Calculated properties

When CeNa2SrTe4 in P2/m is calculated with r2SCAN+rVV10, the E_form is -1.5 eV/atom. We ran DFT-r2SCAN on Ca2Pt4Si3Sn in P-4m2 and found that its E_form is -0.9 eV/atom. We ran r2SCAN+rVV10 on Cl6HgPuRb2 in P-1 and found that its E_form is -2.0 eV/atom. When HfZrNb2 in Cmm2 is calculated with DFT-r2SCAN, the E_form is 0.1 eV/atom. When La3NSe3 in Pnma is calculated with r2SCAN+rVV10, the E_form is -2.2 eV/atom. When AcNb2O8Rb3 in P-3m1 is calculated with DFT-r2SCAN, the E_form is -2.8 eV/atom. We ran r2SCAN+rVV10 on Ba4Br2Te3 in C2/m and found that its E_form is -2.2 eV/atom. We ran DFT-r2SCAN on TiFe2B4 in Immm and found that its E_form is -0.6 eV/atom.